{"formula": "LiAu3Sn4", "sg": "P63mc", "case": "r2SCAN structure", "xc": "PBEsol + Boltzmann transport with a constant relaxation time", "remark": "the same calculation in r2SCAN missed its lab check on Hall coefficients for a constant mean free path; so anisotropic that a polycrystal's value can lie far from the mean", "ordinary weak-field Hall coefficient at 295 K (negative if electron-like) (field along a) [×10⁻¹⁰ m³/C]": 2.30, "ordinary weak-field Hall coefficient at 295 K (negative if electron-like) (field along c) [×10⁻¹⁰ m³/C]": 5.11, "ordinary weak-field Hall coefficient at 295 K (negative if electron-like) (averaged over directions) [×10⁻¹⁰ m³/C]": 3.24}
{"formula": "N on O's site in a stack of orthorhombic Hf0.5Zr0.5O2 between W(001) electrodes with 6.0 more O per nm²", "case": "distance to the outermost electrode plane 1.3 Å, interface 2, neighbours: 1 Hf, 2 W, sheet density 7.5×10¹³ cm⁻²", "xc": "GGA-PBEsol", "remark": "one site in one model; only its sign was checked against measurements", "shift of the electron barrier (positive if the effective work function rises) [eV]": 0.04}
{"formula": "reaction RuH2(PF3)3* → RuH2(PF3)2* + PF3* on Ru/Si-terminated CsCl-type RuSi(110)", "xc": "harmonic transition-state theory on r2SCAN+rVV10//rev-vdW-DF2", "remark": "the same calculation in rev-vdW-DF2 missed its lab check on barriers", "log10 of the forward rate constant in s⁻¹ (200 °C)": 5.0, "log10 of the forward rate constant in s⁻¹ (300 °C)": 6.2, "log10 of the forward rate constant in s⁻¹ (400 °C)": 7.1, "log10 of the backward rate constant in s⁻¹ (300 °C, per site at unit coverages)": 0.2}
{"formula": "hydroxylated α-cristobalite SiO2(101) with 4.9 single silanols per nm²", "case": "reaction O-H* + O-BCl2* → (O)2BCl* + HCl (later ligand exchange; following O-H* + BCl3 → O-BCl2* + HCl; the grafted B is bonded to one O of the surface), lateral cell area of 1.63 nm²", "xc": "r2SCAN+rVV10", "Bader charge of the reacting B atom at the transition state [e]": 2.28, "Bader charge of the reacting Cl atom at the transition state [e]": -0.68}
{"formula": "Cu", "sg": "No. 225", "case": "unsupported (100) film with a thickness of 1.07 nm, made, slab of 6 atomic layers, ordered F adlayer (7.8 atoms/nm²) on the top surface", "xc": "r²SCAN", "remark": "this method missed its lab check on elements' work functions", "work function (mean of the top and bottom faces) [eV]": 5.58}
{"formula": "5-coordinate surface site on α-AlF3(01-12)", "case": "ligand transfer F* + AlCl3 → Cl* + AlFCl2, which hands Cl to a top Al atom (originally bonded to 5 F), A = 1.92 nm² per surface cell", "xc": "RPBE//r2SCAN+rVV10", "remark": "not checked against measurements", "adsorption energy before reaction (negative if bound) [eV]": -1.06}
{"formula": "(221) twin boundary of MnP-structured NiSi", "xc": "r²SCAN", "remark": "a lower structure may exist", "radius of the largest interstitial hole, to the nearest nucleus [Å]": 2.20}
{"formula": "SiHBr3* dissociation into SiHBr2* and Br* on the Si-terminated C49-TiSi2(021) surface (a < c < b)", "xc": "optB88-vdW//rev-vdW-DF2", "remark": "the same calculation in rev-vdW-DF2 missed its lab check; the saddle is mainly another motion than the bond's breaking; further bonds break past the saddle", "activation barrier from the adsorbed reactant [eV]": 0.22, "energy of the transition state relative to the gas-phase reactant [eV]": -0.32}
{"formula": "In2O3 (Ia-3) with Hf on 6.25% of the In sites (1.9×10²¹ cm⁻³)", "case": "periodic array of neutral dopants, site beside 6 O, at the undoped r2SCAN lattice, site symmetry 2, no spin-orbit coupling", "xc": "TASK on r2SCAN geometries", "remark": "the same calculation in HSE06 missed its lab check; another form is close in energy, and other methods may prefer it", "Fermi level above the valence band edge [eV]": 4.297, "rise of the absorption edge [eV]": 1.662, "optical effective mass of the electrons [m_e]": 0.479, "unscreened plasma energy [eV]": 2.34}
{"formula": "monoclinic HfO2", "sg": "No. 14", "case": "Cr substituting for Hf (CrHf), charge -2, spin 2, about C1 symmetry, nucleus: Hf with 7 O at 2.04 to 2.28 Å, 3.48 Å from the atom with the most spin, mean of 2 alike", "xc": "r2SCAN on HSE06 geometries", "net spin on the atom (in its Voronoi cell) [electrons]": 0.006}
{"formula": "aluminum–cerium co-doped tetragonal Hf0.5Zr0.5O2 (P42/nmc), on 6.25% and 3.12% of cation sites respectively, with 1.56% of O sites vacant as compensation", "case": "no applied stress, one SQS realization with cell contents Zr15Hf14Al2CeO63", "xc": "r²SCAN", "remark": "the same calculation in r2SCAN+rVV10 missed its lab check; the tetragonal cell is distorted, and is tetragonal only on average; the cell is held, and may deform if free", "mean static permittivity (at fixed strain)": 36.6, "lowest principal static permittivity (at fixed strain)": 20.3, "middle principal static permittivity (at fixed strain)": 43.5, "highest principal static permittivity (at fixed strain)": 45.9}
{"formula": "[SiF3(OH)(H2O)] dissolved in water", "case": "singlet trigonal-bipyramidal complex", "xc": "B3LYP-D4/C-PCM with no outer waters", "highest harmonic wavenumber [cm-1]": 3816}